With RPBE, we obtain for the (110) facet of roquesite (CuInS2) (remark: on (110), next to In and S) a DFT-RPBE H2 dissociation barrier starting from the gas-phase molecule of 0.94 eV, a H2 dissociation TS energy (RPBE) of 0.94 eV and a DFT-RPBE energy of side-by-side H2 dissociation products of 0.04 eV.